{"compound": "HfGeMoO6", "space_group": "P42nm", "method": "r²SCAN+U", "average net Bader charge per Hf atom [e]": 2.75, "average net Bader charge per Ge atom [e]": 2.56, "average net Bader charge per Mo atom [e]": 2.40, "average net Bader charge per O atom [e]": -1.28}
{"compound": "C8H10BaN4O8", "space_group": "P-1", "method": "r²SCAN+rVV10", "average net Bader charge per Ba atom [e]": 1.73, "average net Bader charge per C atom [e]": 1.14, "average net Bader charge per O atom [e]": -1.28, "average net Bader charge per N atom [e]": -1.36, "average net Bader charge per H atom [e]": 0.48}
{"compound": "KAsTeO6", "space_group": "P312", "method": "r2SCAN", "average net Bader charge per K atom [e]": 0.90, "average net Bader charge per As atom [e]": 2.84, "average net Bader charge per Te atom [e]": 3.40, "average net Bader charge per O atom [e]": -1.19}
{"compound": "VFeRhZn", "space_group": "F-43m", "method": "r2SCAN", "average net Bader charge per V atom [e]": 1.07, "average net Bader charge per Fe atom [e]": -0.07, "average net Bader charge per Rh atom [e]": -1.09, "average net Bader charge per Zn atom [e]": 0.10}
{"compound": "KMgScCl6", "space_group": "P-31c", "method": "r²SCAN+rVV10", "average net Bader charge per K atom [e]": 0.88, "average net Bader charge per Mg atom [e]": 1.74, "average net Bader charge per Sc atom [e]": 2.03, "average net Bader charge per Cl atom [e]": -0.77}
{"compound": "Sr3Ag2As4", "space_group": "C2/m", "method": "r²SCAN+rVV10", "average net Bader charge per Sr atom [e]": 1.44, "average net Bader charge per Ag atom [e]": -0.26, "average net Bader charge per As atom [e]": -0.95}
{"compound": "Cu10In7", "space_group": "C2/m", "method": "r2SCAN", "average net Bader charge per Cu atom [e]": -0.21, "average net Bader charge per In atom [e]": 0.30}
{"compound": "Mg3Ge2", "space_group": "P4_32_12", "method": "r2SCAN", "average net Bader charge per Mg atom [e]": 1.53, "average net Bader charge per Ge atom [e]": -2.29}